Calculated properties

WTiC (No. 160) by SevenNet-l3i5 (machine-learned potential) (remark: doubtful: the cell is unstable against strain in DFT) => bulk elastic modulus 215 GPa
SrRu2P2 (I4/mmm) by PET-OMAD-S (machine-learned potential) => bulk elastic modulus 88 GPa
Ti3Ni2 (P-3m1) by SevenNet-l3i5 (machine-learned potential) => bulk elastic modulus 105 GPa
Ca3Tl2Cd (No. 164) by optB88-vdW => bulk elastic modulus 33 GPa
Al2NP (No. 160) by vdW-DF-C09 => bulk elastic modulus 111 GPa
B8P7N (P3m1) by PET-OMAD-S (machine-learned potential) => bulk elastic modulus 177 GPa
NbRu2Al (No. 123) by DFT-PBEsol => bulk elastic modulus 247 GPa
Sr3CaO4 (Pm-3m) by DFT-PBEsol => bulk elastic modulus 98 GPa
MgC2 (I4/mmm) by DFT-PBEsol => bulk elastic modulus 74 GPa
strontium disilicide (No. 191) by r²SCAN+D3(BJ)-ATM => bulk elastic modulus 61 GPa; vs experiment: SrSi2 (SrSi2 type, P4332): bulk modulus 50.3 GPa
TaVC2 (No. 187) by DFT-PBEsol => bulk elastic modulus 259 GPa
CsCl-type LaCd (No. 221), at 3 GPa by DFT-PBEsol => bulk elastic modulus 63 GPa
Al3P2N (No. 36) by PET-OMat-S (machine-learned potential) => bulk elastic modulus 107 GPa
cubic Laves phase NaPt2 by PET-OMAD-S (machine-learned potential) => bulk elastic modulus 138 GPa
Ca3GeAs (No. 221) by PET-OMat-S (machine-learned potential) => bulk elastic modulus 33 GPa
Hg2ZnSe3 (No. 156) by DFT-PBEsol => bulk elastic modulus 54 GPa
hcp Sc (P63/mmc) by DFT-r2SCAN => bulk elastic modulus 55 GPa; vs experiment: bulk modulus 56.6 GPa (hexagonal)
In2AlP2As (No. 119) by PET-OMat-S (machine-learned potential) => bulk elastic modulus 62 GPa
A15 trivanadium silicide by DFT-PBEsol => bulk elastic modulus 209 GPa; vs experiment: bulk modulus 176.37 GPa (298 K, adiabatic)
vacancy-ordered double perovskite rubidium chloroplatinate, on the lattice of Cs2PtCl6 by DFT-PBEsol => bulk elastic modulus 7 GPa
tetragonal lead(II) titanate, -2% biaxial strain in the (001) plane by DFT-PBEsol => bulk elastic modulus 74 GPa; vs experiment: unstrained PbTiO3 (tetragonal perovskite, P4mm): bulk modulus 88 GPa (single crystal, Brillouin light scattering)
K2HgO2 (No. 139) by DFT-PBEsol => bulk elastic modulus 33 GPa
TiNi2Al (No. 225) by DFT-PBEsol => bulk elastic modulus 180 GPa
wurtzite aluminium nitride (No. 186) by DFT-PBEsol => bulk elastic modulus 202 GPa; vs experiment: bulk modulus 210 GPa (wurtzite, 300 K)